Task: estimate the HSE06 on r2SCAN geometries result for an O atom (bonded to 2 In, 1 Ga and 1 Zn; 3.60 Å from the defect) at interstitial H (charge +1; as a hydroxyl; nearest metals Zn at 2.3 Å, Zn at 2.4 Å, In at 2.5 Å, Ga at 2.7 Å and Ga at 3.4 Å) in amorphous InGaZnO4 of low density (5.53 g/cm³) (remark: such values missed their lab check; a learned potential made the glass; the sign means little, as η is near 1).
Answer: quadrupole coupling C_Q of ¹⁷O 2.74 MHz